Calculated properties

We ran DFT-PBEsol on Cu1 Ga1 Mg2 Se4 (space group C2, monoclinic) and found that its energy relative to the ordered I-42m structure is -5.395 meV per atom. We ran BEEF-vdW on Ga1 Hg2 Na1 S4 (space group P1, triclinic) (remark: doubtful: it includes the strain energy of another functional's geometry) and found that its energy relative to the ordered I-42m structure is 18.67 meV per atom. When ordered ZnS0.5Se0.25Te0.25 (space group Aem2, orthorhombic) is calculated with DFT-r2SCAN, the energy relative to the ordered I-42m structure is -7.609 meV per atom. We ran WC on Hg3ZnTe4 (space group Pc) and found that its energy relative to the ordered I-42m structure is 5.244 meV per atom. When Br4 Hg1 Li2 (space group Aem2, orthorhombic) is calculated with DFT-r2SCAN, the energy relative to the ordered I-42m structure is 16.64 meV per atom. We ran r2SCAN+D3(BJ)-ATM on Ag1 I4 Li3 (space group Pc, monoclinic) (remark: doubtful: it includes the strain energy of another functional's geometry) and found that its energy relative to the ordered I-42m structure is 0.121 meV per atom. We ran DFT-PBEsol on MgAg2GeTe4 (space group Ama2) and found that its energy relative to the ordered I-42m structure is -1.454 meV per atom. We ran WC on Mg4SSe2Te (space group C2) (remark: doubtful: it includes the strain energy of another functional's geometry) and found that its energy relative to the ordered I-42m structure is 5.523 meV per atom. We ran MACE-MPA-0 (machine-learned potential) on Co1 Ni1 Ru2 Si4 Sr4 (space group C2, monoclinic) and found that its energy relative to the ordered I-42m structure is 6.320 meV per atom. When CuCd2ScTe4 (space group C2) is calculated with DFT-HSE06, the energy relative to the ordered I-42m structure is -2.288 meV per atom. We ran TM on ordered Mg0.25Hg0.75Se (space group Pmm2, orthorhombic) (remark: doubtful: it includes the strain energy of another functional's geometry) and found that its energy relative to the ordered I-42m structure is -1.389 meV per atom. We ran WC on Cu2ZnGaTe4 (space group Ama2) (remark: doubtful: it includes the strain energy of another functional's geometry) and found that its energy relative to the ordered I-42m structure is 6.494 meV per atom. When Al4AsSb3 (space group Pmm2) is calculated with PET-OMat-S+D3(BJ) (machine-learned potential), the energy relative to the ordered I-42m structure is 3.494 meV per atom. We ran DFT (LDA) on As2 Sb1 Sn4 (space group P1, triclinic) (remark: doubtful: it includes the strain energy of another functional's geometry) and found that its energy relative to the ordered I-42m structure is 10.61 meV per atom. When As4 Ga2 Mg1 Si1 (space group Aem2, orthorhombic) is calculated with DFT (LDA) (remark: doubtful: it includes the strain energy of another functional's geometry), the energy relative to the ordered I-42m structure is 24.04 meV per atom. When Ag3 Bi1 Se4 (space group Pmm2, orthorhombic) is calculated with WC (remark: doubtful: it includes the strain energy of another functional's geometry), the energy relative to the ordered I-42m structure is 27.95 meV per atom. We ran WC on Cu2HgGeS4 (space group Ama2) (remark: doubtful: it includes the strain energy of another functional's geometry) and found that its energy relative to the ordered I-42m structure is 77.49 meV per atom. When Cu2 Ge1 Mg1 Te4 (space group Amm2, orthorhombic) is calculated with PET-OMat-S (machine-learned potential), the energy relative to the ordered I-42m structure is 39.11 meV per atom. When Ga2 Ge1 Mg1 N4 (space group Pmm2, orthorhombic) is calculated with LAK (remark: doubtful: it includes the strain energy of another functional's geometry), the energy relative to the ordered I-42m structure is 59.45 meV per atom. We ran DFT (LDA) on Cu2CdHfSe4 (space group Aem2) (remark: doubtful: it includes the strain energy of another functional's geometry) and found that its energy relative to the ordered I-42m structure is 73.82 meV per atom. When Cu2 Hg1 Sn1 Te4 (space group C2, monoclinic) is calculated with DFT (LDA) (remark: doubtful: it includes the strain energy of another functional's geometry), the energy relative to the ordered I-42m structure is 2.260 meV per atom. When Hg1 Li2 Se4 Si1 (space group Ama2, orthorhombic) is calculated with rev-vdW-DF2 (remark: doubtful: it includes the strain energy of another functional's geometry), the energy relative to the ordered I-42m structure is 6.786 meV per atom. When ordered Mg0.25Hg0.25Zn0.5Te (space group C2, monoclinic) is calculated with DFT (LDA) (remark: doubtful: it includes the strain energy of another functional's geometry), the energy relative to the ordered I-42m structure is -7.921 meV per atom. We ran PET-OMat-S (machine-learned potential) on Cu2 Mo1 Se4 (space group Aem2, orthorhombic) (remark: doubtful: it includes the strain energy of another functional's geometry) and found that its energy relative to the ordered I-42m structure is 244.5 meV per atom. We ran SOGGA11 on Cu2 Ga1 Mn1 Se4 (space group Aem2, orthorhombic) (remark: not the ground state; doubtful: it includes the strain energy of another functional's geometry) and found that its energy relative to the ordered I-42m structure is 6.264 meV per atom. When Al1 Cu2 Se4 Tl1 (space group Aem2, orthorhombic) is calculated with DFT (LDA) (remark: doubtful: it includes the strain energy of another functional's geometry), the energy relative to the ordered I-42m structure is 30.11 meV per atom. When Bi1 Cu2 Sc1 Se4 (space group Amm2, orthorhombic) is calculated with DFT-r2SCAN, the energy relative to the ordered I-42m structure is -2.515 meV per atom. We ran TM on ordered Mg0.25Cd0.25Hg0.5Se (space group Amm2, orthorhombic) (remark: doubtful: it includes the strain energy of another functional's geometry) and found that its energy relative to the ordered I-42m structure is 1.096 meV per atom. When P4 Pd1 Sn3 (space group Pmm2, orthorhombic) is calculated with vdW-DF2 (remark: doubtful: it includes the strain energy of another functional's geometry), the energy relative to the ordered I-42m structure is 23.02 meV per atom. When ordered Cs2Sr0.5Ca0.5MgBi2 (space group P1, triclinic) is calculated with DFT-PBEsol, the energy relative to the ordered I-42m structure is 4.731 meV per atom. When ordered NaIn0.5Ga0.5Te2 (space group Amm2, orthorhombic) is calculated with DFT-HSE06, the energy relative to the ordered I-42m structure is 6.377 meV per atom. We ran vdW-DF2 on Cs1 Nb1 O4 Rb2 (space group I-4, tetragonal) (remark: doubtful: it includes the strain energy of another functional's geometry) and found that its energy relative to the ordered I-42m structure is 21.24 meV per atom.